DFT-r2SCAN run on Ti2Ir (I4/mmm) finished: lattice constant a = 3.066 Å, lattice constant c = 9.763 Å
DFT-r2SCAN run on GaAlNSb (#9), N-site C (CN), 1-in-8 replacement finished: lattice constant a = 7.546 Å, lattice constant b = 7.528 Å, lattice constant c = 6.301 Å, mean distance from the doped site to its 4 nearest neighbours = 1.997 Å, change in volume per atom = 0.705 %
DFT-r2SCAN run on BaSiP₂O₈ (#12), Si-site Ga (GaSi), 1-in-4 replacement finished: lattice constant a = 7.984 Å, lattice constant b = 5.017 Å, lattice constant c = 7.698 Å, mean distance from the doped site to its 6 nearest neighbours = 1.932 Å, change in volume per atom = 2.428 %
DFT-r2SCAN run on SrMgNiGa (#160) finished: lattice constant a = 4.277 Å, lattice constant c = 17.67 Å
DFT-r2SCAN run on In4Al2N5As (Cm) finished: lattice constant a = 13.40 Å, lattice constant b = 3.425 Å, lattice constant c = 8.348 Å
DFT-r2SCAN run on Sr₂Pt₄Ga₃Sn (#115), Sn-site Cd (CdSn), 1-in-4 replacement finished: lattice constant a = 4.460 Å, lattice constant c = 10.35 Å, mean distance from the doped site to its 4 nearest neighbours = 2.712 Å, change in volume per atom = -0.092 %
DFT-r2SCAN run on TiNi₃Si₈ (#166), Si-site Ge (GeSi) (site 1 of 4), 4.17% Ge doping finished: lattice constant a = 3.730 Å, lattice constant c = 41.63 Å, mean distance from the doped site to its 10 nearest neighbours = 2.568 Å, change in volume per atom = 0.920 %
DFT-r2SCAN run on Ca2NiZn7 (P-4m2) finished: lattice constant a = 4.083 Å, lattice constant c = 10.72 Å
DFT-r2SCAN run on ordered Zr₀.₇₅Hf₀.₂₅O₂ (#25), O-site N (NO) (site 1 of 6), 6.25% N doping finished: lattice constant a = 3.451 Å, lattice constant b = 7.634 Å, lattice constant c = 5.187 Å, mean distance from the doped site to its 2 nearest neighbours = 2.133 Å, change in volume per atom = 1.549 %
DFT-HSE06 run on SrSn₂Te₃ (#26) finished: lattice constant a = 4.336 Å, lattice constant b = 11.84 Å, lattice constant c = 7.970 Å, density = 5.743 g/cm³, mean distance to the nearest neighbour = 3.069 Å, shortest distance between two atoms = 2.907 Å
DFT-r2SCAN run on LaZnAsN (R3m) finished: lattice constant a = 3.983 Å, lattice constant c = 18.13 Å, density = 5.864 g/cm³, mean distance to the nearest neighbour = 2.184 Å, shortest distance between two atoms = 1.914 Å
DFT-r2SCAN run on HfZrTaSi₆ (#3), Ta-site W (WTa), 1-in-4 replacement finished: lattice constant a = 4.864 Å, lattice constant b = 6.734 Å, lattice constant c = 4.897 Å, mean distance from the doped site to its 10 nearest neighbours = 2.732 Å, change in volume per atom = -0.694 %